Simulation summary

cubic yttrium sesquioxide, zirconium–silicon complex (Zr_{Y}–Si_{Y}), charge 0, on the Y site with 6 O at 2.25 to 2.33 Å, atom: Zr with 6 O at 2.04 to 2.25 Å, part of the defect by r²SCAN ΔSCF (remark: such values missed their lab check, which had only other elements; less sure, as charge may have moved towards the hole) -> Zr 3d core-level shift with respect to Zr_Y in the +1 charge state -0.60 eV, core-hole screening contribution to the Zr 3d binding-energy shift with respect to substitutional Zr_Y with charge +1 0.01 eV